DFT results

Zn2GeSe4 (I-42m), at 300 K
functional: DFT-r2SCAN
lattice thermal conductivity: 6.8 W/(m K)
isotopically pure lattice thermal conductivity: 7.1 W/(m K)
lattice thermal conductivity in 100 nm grains: 3.5 W/(m K)
lattice thermal diffusivity: 4.3 mm²/s
isochoric heat capacity: 1.60 MJ/(m³ K)
heat capacity weighted anharmonic linewidth percent of frequency: 0.95

tetragonal ZrWO4 (I4_1/amd, tetragonal), at T = 300 K
functional: r²SCAN+U
lattice thermal conductivity (a): 14 W/(m K)
lattice thermal conductivity (b): 14 W/(m K)
lattice thermal conductivity (c): 15 W/(m K)

tetragonal BaCaMn2O5 (P4/mmm, tetragonal), at T = 300 K
functional: r²SCAN+U
lattice thermal conductivity: 8.7 W/(m K)
isotopically pure lattice thermal conductivity: 8.8 W/(m K)
lattice thermal conductivity in 100 nm grains: 6.1 W/(m K)
lattice thermal diffusivity: 3.2 mm²/s
isochoric heat capacity: 2.70 MJ/(m³ K)
heat capacity weighted anharmonic linewidth percent of frequency: 1.7

orthorhombic Ca5Ge2P6 (Pbam, orthorhombic), at T = 600 K
functional: DFT-r2SCAN
lattice thermal conductivity: 1.8 W/(m K)
isotopically pure lattice thermal conductivity: 1.8 W/(m K)
lattice thermal conductivity in 100 nm grains: 1.6 W/(m K)
lattice thermal diffusivity: 0.99 mm²/s
isochoric heat capacity: 1.81 MJ/(m³ K)
heat capacity weighted anharmonic linewidth percent of frequency: 3.4

Ca2HoTaO6 (P21/c), at 600 K
functional: DFT-r2SCAN
lattice thermal conductivity (a): 1.8 W/(m K)
lattice thermal conductivity (b): 1.8 W/(m K)
lattice thermal conductivity (c): 1.9 W/(m K)

monoclinic Mn3Ga2O8 (C2/m, monoclinic), at T = 600 K
functional: r²SCAN+U
lattice thermal conductivity: 5.5 W/(m K)
isotopically pure lattice thermal conductivity: 5.5 W/(m K)
lattice thermal conductivity in 100 nm grains: 4.2 W/(m K)
lattice thermal diffusivity: 1.6 mm²/s
isochoric heat capacity: 3.49 MJ/(m³ K)
heat capacity weighted anharmonic linewidth percent of frequency: 3.6

tetragonal Hf2ZrPd4Sb4 (I-42m, tetragonal), at T = 300 K
functional: DFT-r2SCAN
lattice thermal conductivity: 7.2 W/(m K)
isotopically pure lattice thermal conductivity: 7.2 W/(m K)
lattice thermal conductivity in 100 nm grains: 3.7 W/(m K)
lattice thermal diffusivity: 4.1 mm²/s
isochoric heat capacity: 1.75 MJ/(m³ K)
heat capacity weighted anharmonic linewidth percent of frequency: 0.59

chalcopyrite BeSnP2, at T = 300 K
functional: DFT-r2SCAN
lattice thermal conductivity: 36 W/(m K)
isotopically pure lattice thermal conductivity: 42 W/(m K)
lattice thermal conductivity in 100 nm grains: 9.2 W/(m K)
lattice thermal diffusivity: 21 mm²/s
isochoric heat capacity: 1.70 MJ/(m³ K)
heat capacity weighted anharmonic linewidth percent of frequency: 0.28